First-principles data

Q: What does LAK ΔSCF on r²SCAN geometries give for an O atom (of a hydroxyl; neighbours In at 2.01 Å (which has 5 O), In at 2.16 Å (6 O), In at 2.49 Å (5 O); H at 1.043 Å; 1.04 Å from the defect) at interstitial H (charge +1; as a hydroxyl; nearest metals In at 2.5 Å, In at 2.6 Å, In at 2.6 Å, In at 2.7 Å and In at 3.2 Å) in amorphous In-Ga-Zn oxide (In:Ga:Zn = 10:1:1) (remark: a learned potential made the glass; without the cell's charged background, about 0.2 eV higher per unit of positive charge)?
A: The E_B(O 1s) − ⟨E_B(O 1s, defect-free film)⟩ is 1.38 eV.

Q: What does rev-vdW-DF2 give for the reaction Rh(C2H4)2(acac)* → Rh(C2H4)2* + acac* on Rh(211) precovered with 5.6 Al per nm² (1.78 nm² cell, acac: acetylacetonate)?
A: The Rh-O separation at the saddle point for the dissociating bond is 2.61 Å, the modulus of the imaginary harmonic frequency of the transition structure on a rigid slab is 45 cm-1, the net Bader charge of the adsorbate at the transition state is -1.60 e and the ZPE difference between transition state and initial state is -0.07 eV.

Q: What does RPBE + harmonic transition-state theory on rescaled r²SCAN geometries and vibrations give for interstitial chlorine diffusion in cubic Ni3Al (Pm-3m) (P_Cl2 = 1 bar, hypothetical dilute solution with compound formation suppressed) (remark: not checked against measurements; run without spin, though r2SCAN would give the crystal moments; the small cell strains the interstitial, raising its energy; the small cell strains the saddle, raising its energy)?
A: The common logarithm of the permeability coefficient in atoms per metre per second at 100 °C is -51.6, the common logarithm of the permeability coefficient in atoms per metre per second at 400 °C is -20.5 and the common logarithm of the permeability coefficient in atoms per metre per second at 800 °C is -6.1.

Task: estimate the PBEsol on r²SCAN+rVV10 geometries result for a freestanding (101)-oriented rutile TiO2 (P42/mnm) film 6 cation layers thick (2×1 cell, 1 × (3 O replaced by 2 N) on each face per 50 Å² cell) (remark: not checked against measurements).
Answer: surface energy σ (mean of both faces, relative to the crystal and free NH3 and H2O at 0 K) 1.98 J/m2, substitution energy relative to the bare film per 3 O replaced with 2 N, with NH3 as reactant and H2O as product (negative if favourable) 2.650 eV and abs. face-to-face vacuum-level offset 0.00 eV

Q: What does HSE06 on r²SCAN+rVV10 geometries give for Zn:Hf0.5Zr0.5O2 in the antipolar Pbca phase, 3.12 cation% Zn, with compensating V_O on 1.56% of O sites (0% biaxial strain relative to the polar phase's (001) plane, lowest-energy orientation for this phase, one Zr16Hf15ZnO63 SQS cell) (remark: not checked against measurements)?
A: The energy of the highest filled state with respect to the polar Pca2_1 film's, with the anions as the alignment reference is -0.10 eV and the anion-aligned conduction band edge, with the polar Pca21 film's conduction band edge as zero is 0.05 eV.

Task: estimate the r²SCAN+rVV10 result for Lu:ZrO2 in the antipolar Pbca phase, 6.25 cation% Lu, with compensating V_O on 1.56% of O sites (+2% biaxial strain relative to the polar phase's (001) plane, lowest-energy orientation for this phase, one Zr30Lu2O63 SQS cell).
Answer: cell volume divided by the number of cation sites 34.55 Å^3 and mean of the two in-plane normal stresses (positive in tension) 6.5 GPa

Q: What does transition-state theory on RPBE//r²SCAN+rVV10 give for the reaction Sb (adatom) + As (top layer) → Sb (top layer) + As (adatom) (an adatom's exchange into the top layer) on clean InAs(110) (1.57 nm² cell) (remark: not checked against measurements)?
A: The base-10 logarithm of the barrier-crossing rate constant in s⁻¹ at 400 °C is 7.4, the base-10 logarithm of the barrier-crossing rate constant in s⁻¹ at 550 °C is 8.3 and the base-10 logarithm of the barrier-crossing rate constant in s⁻¹ at 700 °C is 9.0.

Q: What does RPBE give for one adsorbed Pd atom on an Mg(0001) substrate (remark: the same calculation in r2SCAN+rVV10 missed its lab check on metal adatoms)?
A: The E_ads (vs. isolated atom, negative = bound) is -3.282 eV.

Q: What does rev-vdW-DF2 give for the band of the O-H stretch of hydrogen-bonded OH bonded to Mo (one mode per cell) at the reacting site before the step O-MoCl3(OH)* + H2O → O-MoCl2(OH)2* + HCl (earlier: MoCl5 binds at O-H and loses Cl as HCl, then H2O replaces the grafted group's Cl with OH, releasing HCl) on (101)-oriented alpha-cristobalite SiO2 with 4.9 Q3 Si-OH surface sites per nm² (supercell cross-section 1.6 nm²) (remark: such values missed their lab check in r2SCAN+rVV10)?
A: The wave number (harmonic) is 2956 cm-1.

Q: What does r²SCAN ΔSCF give for a Ga atom (with a share of the trapped electrons; neighbours O at 1.88, 1.89, 2.17 and 2.28 Å; nearest metal Zn at 2.30 Å; 2.79 Å from the defect) at an O vacancy holding one H (charge -1; as H on metal; the missing O was bonded to 3 Ga; nearest metals Ga at 1.5 Å, Ga at 2.0 Å, Zn at 2.7 Å, Ga at 2.8 Å and Zn at 3.4 Å) in a-Ga-Zn-O (cation ratio Ga:Zn = 2:1) (remark: not checked against measurements; a learned potential made the glass; metals trap two of the electrons; without the cell's charged background, about 0.2 eV higher per unit of positive charge)?
A: The E_B(Ga 2p) − ⟨E_B(Ga 2p, defect-free film)⟩ is -0.96 eV.

Task: estimate the LAK on r²SCAN geometries result for an In atom (bonded to 6 O; 3.95 Å from the defect) at an O vacancy (charge 0; the missing O was bonded to 3 In; nearest metals In at 1.6 Å, In at 1.9 Å, In at 2.1 Å, In at 3.6 Å and In at 3.6 Å) in a-In-Zn-O (cation ratio In:Zn = 5:1) (remark: such values missed their lab check, which had only other elements; a learned potential made the glass).
Answer: ¹¹⁵In quadrupolar coupling constant C_Q -80 MHz

Q: What does DFT (r2SCAN) give for a substitutional lanthanum impurity at the molybdenum site (La_Mo) in hexagonal MoP (P-6m2) (element-rich limits at μ_i = μ_i(pure element) or where a vacancy formation energy reaches zero, other compounds neglected) (remark: not checked against measurements)?
A: The solution energy of La under Mo-rich conditions, relative to bulk La is 2.77 eV and the solution energy of La under P-rich conditions, relative to bulk La is 1.35 eV.

Task: estimate the DFT (r2SCAN) result for interstitial helium diffusion in tetragonal TiAl3 (I4/mmm) (at the energy maximum along the (001) in-plane migration path, He 3-fold coordinated by Al).
Answer: minimum He-Al distance 1.81 Å, shortest distance from He to any Al site of the undistorted host lattice 1.25 Å and helium hopping distance 2.73 Å

Task: estimate the r²SCAN-D4//ωB97X-D3(BJ) result for the ion-pair process e⁻ + Cr(C2H4)(CO)5 → [Cr(C2H4)(CO)4]⁻ + [CO]⁺ + e⁻ (gas phase) (remark: not checked against measurements).
Answer: thermochemical threshold E_th(0 K) 13.59 eV

Q: What does ωB97M-V/SMD//B3LYP-D4 give for the silicon nitride wet-etch step in which water, aided by H3PO4, cleaves the Si-N bond of the model cluster Si(OH)3-NHSi(NH2)3 in aqueous solution (explicit solvation by 3 further H2O, 1 mol dm⁻³ etchant, by an associative mechanism) (remark: this method missed its lab check; in ωB97M-V/SMD it lies below a neighboring minimum, so is no barrier from that side)?
A: The G(TS2) − G(separated reactants) for H transfer at 25 °C is 35.6 kJ mol⁻¹.

Task: estimate the DFT (r2SCAN) result for a free-standing (100) slab, 1.75 nm thick, of cubic CoSi (P213) (32-atomic-layer slab, both surfaces Co/Si-terminated and cut 0.87 Å above the next Co/Si layer, ordered N adlayer on the top surface at 5.2 atoms/nm²) (remark: this method missed its lab check on elements' work functions; magnetic here, unlike the bulk, perhaps spuriously).
Answer: mean work function φ (upper and lower surfaces) 4.81 eV

Q: What does DD-r²SCAN give for a substitutional bismuth impurity at the indium site (Bi_In) in zinc blende InP (total magnetization (μB): 0 for q = +2, 1 for q = +1) (remark: such values missed their lab check)?
A: The FWHM at 0 K of the luminescence from electron capture by a centre of charge +2 is 0.18 eV.

Q: What does RPBE ΔSCF on r²SCAN+rVV10 geometries give for a C atom (in C2H6N; bonded to 3 H and N; one of 2 alike) of reacted Ta(NMe2)5 (split into C8H24N4Ta (on Co and Si) and C2H6N (on Si)) on bare CoSi2(111), ending in a Si-Co-Si trilayer (coverage 0.91 per nm²) (remark: not checked against measurements; other products may be lower)?
A: The C 1s BE shift (adsorbate-free surface WF added, ref. C bonded to 3 H and N in PDMAT gas) is -0.29 eV.

Q: What does BEEF-vdW on rev-vdW-DF2 geometries give for an ordered monolayer of the phosphonic acid C4H11O3P (R-PO(OH)2 → RPO3H* + H*, R = butyl, H* on a surface anion) on uncoated GaN(10-10) substrate (packing density 3.04 molecules/nm², 1 per supercell) (remark: this kind of calculation missed its lab check; such changes were mostly too negative; protons moved, so the layer isn't quite the equation's product)?
A: The ΔΦ (vacuum level shift, no band bending) is 0.62 eV.

Task: estimate the r²SCAN+rVV10 result for a substitutional tantalum impurity at the antimony site (Ta_Sb) in orthorhombic Sb2Se3 (Pnma) (Wyckoff 4c, CN = 5 (Se), d_avg = 2.84 Å) (remark: the spin is unsure; this charge state isn't settled).
Answer: local magnetic moment on the Ta atom in charge state +1, within its PAW sphere 0.50 μ_B

Q: What does DFT-PBEsol give for one Fe adatom at the triangular-microfaceted B step of the Pd(111) surface (remark: the same calculation in r2SCAN+rVV10 missed its lab check on metal adatoms; the program warned about an electronic state; one such structure, met by chance)?
A: The E_ads (free-atom reference) after it has entered or rearranged the surface is -5.563 eV.

Task: estimate the r²SCAN+rVV10 result for the reaction S-H* + SiH3(NiPr2) → S-SiH3* + HNiPr2 (first ligand exchange) on zinc-blende-structure ZnS(110) with one H2S on each top Zn, two intact for every one split into SH and H (periodic surface cell, 1.22 nm²) (remark: the reference surface relaxed to a lower form).
Answer: d(H–N) at the TS (bond formed) 1.69 Å, d(Si–S) at the TS (bond formed) 3.74 Å, TS bond length of the S–H bond that is cleaved 1.46 Å, TS bond length of the Si–N bond that is cleaved 1.77 Å and lower-bound estimate of the transition structure's imaginary frequency 129 cm-1

Task: estimate the r²SCAN+rVV10 result for initially bare tetragonal SrTiO3(001), TiO2-ended, after adsorbing 7.4 HF per nm² (1.21 nm² cell) (remark: a rebuilt layer, which a real surface needn't reach; from a provisional projection).
Answer: ICOHP_avg,before of retained Ti–O back bonds for surface Ti that ends up bonded to 2 added F -4.86 eV and mean ICOHP of remaining titanium–oxygen back bonds after the modification at surface Ti attached to 2 added F -4.78 eV

Q: What does DFT (r2SCAN) give for a Si dangling bond (backed by one Ge, one O and one Si) near the interface of SiO2 on Si0.5Ge0.5(001) strained to Si (0.7 Å into the Si0.5Ge0.5 from interface 2, total charge -1, reaction: Si-H + H in a bond of the channel → bare Si + H2) (remark: one path at one site in one model; the bonds that change differ from those named; the same calculation in HSE06 missed its lab check)?
A: The forward activation energy is 1.13 eV.

Q: What does DFT (r2SCAN) give for host Si-O bond close to the interface of an amorphous Hf0.5Zr0.5O2 film on amorphous SiO2 (1.5 Å into the amorphous SiO2 from interface 1, total charge 0, reaction: Si-O + H2O → Si-OH + H-O) (remark: one path at one site in one model; an end point may not be fully relaxed; may include a change elsewhere in the stack; the top is that of another move than the named bonds'; only H's modes are counted, with one too many at the saddle; not checked against measurements)?
A: The zero-point energy of the transition state minus that of the reactant state, with hydrogen is 0.006 eV, the ΔZPE of the forward barrier for D is 0.004 eV, the zero-point energy correction to the reverse barrier for hydrogen is 0.032 eV, the zero-point energy correction to the reverse barrier for deuterium is 0.023 eV, the zero-point energy of the products minus that of the reactants, with hydrogen is -0.027 eV and the ZPE correction to the reaction energy (D) is -0.019 eV.

Q: What does transition-state theory with Eckart tunneling on CCSD(T)//ωB97X-D3(BJ) give for the protolytic elimination of HCl from GeCl4 + H2O2 to form GeCl3OOH in the gas phase (remark: the same calculation in ωB97M-V missed its lab check on rates; its basis overbinds saddles with such heavy atoms, so the barrier is probably too low)?
A: The log₁₀[k_∞(100 °C)/(cm³ molec⁻¹ s⁻¹)] is -28.1, the log₁₀[k_∞(200 °C)/(cm³ molec⁻¹ s⁻¹)] is -25.1, the log₁₀[k_∞(300 °C)/(cm³ molec⁻¹ s⁻¹)] is -23.0 and the log₁₀[k_∞(400 °C)/(cm³ molec⁻¹ s⁻¹)] is -21.6.

Q: What does HSE06 on r²SCAN geometries give for an In atom (bonded to 5 O; 3.65 Å from the defect) at interstitial H (charge +1; as a hydroxyl; nearest metals Ga at 2.5 Å, In at 2.7 Å, In at 2.9 Å, Zn at 3.1 Å and Ga at 3.1 Å) in a-InGaZnO (In:Ga:Zn = 2:3:1) (remark: such values missed their lab check, which had only other elements; a learned potential made the glass)?
A: The ¹¹⁵In quadrupolar coupling constant C_Q is -247 MHz.

Task: estimate the RPBE result for Cu substituting for Al at the coincidence interface of Al3Sc(111) with Si-terminated 3C-SiC(111) (areal solute density 1/1.16 nm⁻², commensurate 4:13 surface cells, θ = 13.9°, ε(SiC) = 4.1%, 4.1%) (remark: not checked against measurements; an idealized interface, with no sites tried inside the SiC).
Answer: ΔE_seg for the lowest-energy segregation site, bulk Al3Sc substitutional reference (negative = attractive) 0.04 eV

Q: What does r²SCAN-D4/SMD//B3LYP-D4 with no outer waters give for the aqueous conversion of [Ba(C2H5O7P2)(H2O)6]⁻ (distorted dodecahedral, singlet, ligand bound by 2 phosphoryl O, protonated at alcohol O and phosphoryl O) to [Ba(C2H5O7P2)(H2O)7]⁻ (capped square antiprismatic, singlet, ligand bound by 2 phosphoryl O, protonated at alcohol O and phosphoryl O) (balanced by liquid water; ligand, in any protonation state: 1-hydroxyethane-1,1-diphosphonate) (remark: not checked against measurements)?
A: The standard ΔG at 25 °C is 9.3 kJ mol⁻¹.

Q: What does DFT (r2SCAN) give for a lutetium–vacancy defect pair (Lu_Hf–V_O) in m-HfO2 (net charge +1, at the O lattice position having 3 Hf atoms 2.04 to 2.14 Å away)?
A: The QTAIM charge of a single O atom 4.7 Å away from the defect centre is -1.36 e, the QTAIM charge of a single O atom 5.1 Å away from the defect centre is -1.33 e and the QTAIM charge of a single Hf atom 5.3 Å away from the defect centre is 2.66 e.

Q: What does DD-PBE0 on HSE06 geometries give for a substitutional vanadium impurity at the gallium site in beta-Ga2O3 (C2/m) (charge 0, spin 1, on the Ga site with 6 O at a mean 2.00 Å, about Cs symmetry, nucleus: V with 6 O at 1.95 to 2.09 Å, part of the defect and with the most spin) (remark: transition-metal guests' couplings missed their lab check; the orbital term is left out, and may be large)?
A: The ⁵¹V isotropic HFCC is -128 MHz and the ⁵¹V anisotropic hyperfine coupling constant b (A_∥ = A_iso + 2b) is 33.0 MHz.

Q: What does harmonic transition-state theory on RPBE//rev-vdW-DF2 give for the splitting of adsorbed methylcyclopentadienyl (MeCp*) into cyclo[C(CH2)CHCHCHCH]* and H*, on Ir(100)?
A: The lg(k_fwd/s⁻¹) at 200 °C is 6.3, the lg(k_fwd/s⁻¹) at 300 °C is 7.4, the lg(k_fwd/s⁻¹) at 400 °C is 8.2 and the log10 of the site-normalized backward rate constant in s⁻¹ at unit coverages, 300 °C is 4.4.